With r²SCAN+rVV10, we obtain for a neutral V(Te) center (site 1 of 4) in ZrMoTe4 in P21/m (supercell size: 24 atoms, reference: pure elements) an E_form of 3.34 eV. Calculations on a neutral Sb vacancy in K3Au3Sb2 in R-3m (32-atom cell, from the pure elements) with MACE-MPA-0 (machine-learned potential) yield an E_form of 1.62 eV. Calculations on a neutral Sr vacancy in SrCu2O3 in Cmmm (36-atom cell, from the pure elements) with r2SCAN meta-GGA yield an E_form of 6.30 eV. Calculations on a neutral In(Li) center in LiInO2 in P4/nmm (biaxial ε∥ = +1.5%, (001) plane in the ordered lattice's basis, cell size 32 atoms, μi at pure-element values) with MACE-MPA-0+D3(BJ) (machine-learned potential) yield an E_form of 2.26 eV. Calculations on a neutral V(Sb) center (site 2 of 2) in GeSb2S4 in R3m (supercell size: 28 atoms, reference: pure elements) with r²SCAN+rVV10 yield an E_form of 0.49 eV. With PBE+D4, we obtain for a neutral Al(Ga) center in Al2GaAs3 in Cc (supercell size: 36 atoms, reference: pure elements) (remark: doubtful: it includes the strain energy of another functional's geometry) an E_form of -0.26 eV. With DFT (PBE), we obtain for a neutral Sb(i) center in BiSb3SeTe5 in Cm (supercell size: 30 atoms, reference: pure elements) (remark: doubtful: it includes the strain energy of another functional's geometry) an E_form of 2.50 eV. Calculations on a neutral Al(P) center (next to 3 Al and 1 In) in InAl4P3As2 in R3m (supercell size: 40 atoms, reference: pure elements) with PET-OMat-S (machine-learned potential) yield an E_form of 3.32 eV. Calculations on a neutral Al(As) center in Al6PN2As3 in P31m (supercell size: 36 atoms, reference: pure elements) with PET-OMAD-S+D3(BJ) (machine-learned potential) yield an E_form of 2.46 eV. With DFT-LDA, we obtain for a neutral V(W) center (site 2 of 2) in ordered W0.75Mo0.25S2 in P-6m2 (supercell size: 36 atoms, reference: pure elements) (remark: doubtful: it includes the strain energy of another functional's geometry) an E_form of 6.03 eV. Calculations on a neutral S-on-Cu antisite in lautite (CuAsS) in Pnma (24-atom cell, from the pure elements) with r2SCAN meta-GGA yield an E_form of 2.43 eV. With rev-vdW-DF2, we obtain for a neutral Se-on-Te antisite in MoSeTe in P-6m2 (24-atom cell, from the pure elements) an E_form of -0.72 eV. Calculations on a neutral V(Hf) center in a sheet of HfS2 (Hf-rich environment, 36 atoms per supercell) with DFT (PBE) yield an E_form of 9.28 eV. Calculations on a neutral Mo(Hf) center (6-fold site) in HfMoN2 in P3 (supercell size: 36 atoms, reference: pure elements) with vdW-DF (remark: doubtful: it includes the strain energy of another functional's geometry) yield an E_form of 3.16 eV. Calculations on a neutral V(Ba) center in BaAu2 in P6/mmm (Ba-rich environment, 36 atoms per supercell) with DFT (PBEsol) yield an E_form of 3.50 eV. With PBE+D3(BJ), we obtain for a neutral Zr(Hf) center (next to 5 S and 1 Se) in Hf3ZrS5Se3 in Cm (supercell size: 24 atoms, reference: pure elements) an E_form of 0.02 eV. Calculations on a neutral N(i) center in TaNbCN in R3m (supercell size: 28 atoms, reference: pure elements) with PET-OMat-S (machine-learned potential) yield an E_form of 3.25 eV. Calculations on a neutral Ti vacancy in TiS3 in P21/m (under -1% of biaxial strain in the (001) plane, 32-atom cell, Ti-rich) with PET-MAD-S 1.6+D3(BJ) (machine-learned potential) yield an E_form of 7.04 eV. With rev-vdW-DF2, we obtain for a neutral V(Se) center in MoSSe in P-6m2 (supercell size: 24 atoms, reference: pure elements) an E_form of 2.72 eV. Calculations on a neutral Ge vacancy (site 2 of 13) in Ge13Si in R3m (42-atom cell, Ge-rich) with DFT (PBEsol) (remark: doubtful) yield an E_form of 2.15 eV. With DFT (PBE), we obtain for a neutral V(Se) center (site 3 of 3) in La3CuGeSe7 in P63 (supercell size: 24 atoms, reference: pure elements) an E_form of 1.42 eV. With SevenNet-l3i5 (machine-learned potential), we obtain for a neutral Pt(As) center in Pt5InAs in P4/mmm (supercell size: 28 atoms, reference: pure elements) an E_form of 1.70 eV. Calculations on a neutral V(Pb) center in rock-salt PbTe in Fm-3m (Te-rich environment, 32 atoms per supercell) with DFT (PBE) yield an E_form of 1.33 eV. With r2SCAN meta-GGA, we obtain for a neutral N interstitial in Zr3TiN2 in Amm2 (24-atom cell, from the pure elements) (remark: doubtful: it includes the strain energy of another functional's geometry) an E_form of -3.13 eV. With DFT (PBEsol), we obtain for a neutral V(As) center (next to 1 Al and 3 B) in BAl3P2As2 in P3m1 (supercell size: 32 atoms, reference: pure elements) an E_form of 1.99 eV. Calculations on a neutral Li(i) center in LiRh in P-6m2 (Li-rich environment, 36 atoms per supercell) with TPSS (remark: doubtful: it includes the strain energy of another functional's geometry) yield an E_form of 1.27 eV. Calculations on a neutral Al vacancy in In2GaAlN4 in Pm (32-atom cell, from the pure elements) with PET-OMat-S (machine-learned potential) yield an E_form of 8.99 eV. Calculations on a neutral O vacancy in TiO2-II in Pbcn (24-atom cell, O-rich) with r2SCAN meta-GGA yield an E_form of 5.91 eV. Calculations on a neutral Zr(Hf) center in ordered Hf0.5Zr0.5O2 in Pmmn (supercell size: 48 atoms, reference: pure elements) with DFT (PBE) (remark: doubtful) yield an E_form of 0.07 eV. Calculations on a neutral W(S) center (site 2 of 3) in TaWS3Te in P3m1 (supercell size: 24 atoms, reference: pure elements) with PET-OMat-S (machine-learned potential) (remark: doubtful: it includes the strain energy of another functional's geometry) yield an E_form of 4.33 eV. Calculations on a neutral Si(Ge) center in ordered Si0.5Ge0.5 in C2/m (Si-rich limit, 36-atom supercell under -1% (11-20) biaxial strain ({110} of the parent cubic lattice)) with PET-OMAD-S (machine-learned potential) yield an E_form of 0.00 eV. Calculations on a neutral O(i) center in ordered Sn0.5Si0.5O2 in P21 (supercell size: 24 atoms, reference: pure elements) with vdW-DF (remark: doubtful: it includes the strain energy of another functional's geometry) yield an E_form of 1.38 eV.